DFT results

crystal; space group; case; functional; remark; result
AlInPSb; No. 26; -; HSE06; -; theoretical E_gap 1.05 eV
C22H24Se4; No. 2; on the lattice of C22H24S4; HSE06+D3(BJ); -; "theoretical lowest direct bandgap 2.147 eV; hole effective mass m_h* harmonically averaged over directions 1.438 m₀"
Mg3CuO4; No. 166; -; PBEsol+SOC; -; "density of states N(E) averaged over approximately E_F ± 0.2 eV 0.508 states/eV per atom; highest spin magnetic moment among all atomic sites 0.605 Bohr magnetons; largest absolute orbital contribution to an atom's magnetic moment 0.081 Bohr magnetons"
PtTaS4; No. 10; at 1 GPa; r2SCAN+D3(BJ); -; density of states N(E) averaged over approximately E_F ± 0.2 eV 0.532 states/eV per atom
SbFeO3; No. 62; -; r2SCAN; not the ground state; "power reflection coefficient at 589 nm 19.07 %; refractive index at a wavelength of 589 nm 2.313; absorption index k at 589 nm 0.675; refractive index at a wavelength of 193 nm 2.151; absorption index k at 193 nm 1.655"
Ba3HfMn2O9; P-3m1; +3% shear strain between [0001] and [11-20]; HSE06; -; "theoretical lowest direct bandgap 2.654 eV; highest spin magnetic moment among all atomic sites 2.936 Bohr magnetons"
C6H6N4O2; No. 2; -; rVV10; doubtful; electron band mass 2.76 m₀
FePdSb; P4/nmm; spins up-down-up-down; HSE12; -; net magnetic moment μ 0.00 μB/atom
FeCuAs2O6; R3; -; HLE17; doubtful; net magnetic moment μ 0.30 μB/atom
TiNi5; Cmmm; -; PBEsol; -; formation energy from the elements -0.32 eV per atom
MnNi6In; P4/mmm; -; AM05+SOC; -; net magnetic moment μ 0.63 μB/atom
Ca2Si3O8; C2/m; -; PBEsol; -; formation energy from the elements -2.98 eV per atom
Sc3Pt2Ga; Immm; +1% biaxial strain in the (010) plane; r2SCAN; -; V/N 18.9 Å3/atom
Pt2SrSbGe; No. 129; -; r2SCAN; -; V/N 21.5 Å3/atom
Mn3Ge; No. 223; -; PBEsol; -; formation energy from the elements -0.08 eV per atom
Ni3Pt5Fe2; No. 12; +1% uniaxial strain along [010]; MACE-MPA-0 (machine-learned potential); -; V/N 13.8 Å3/atom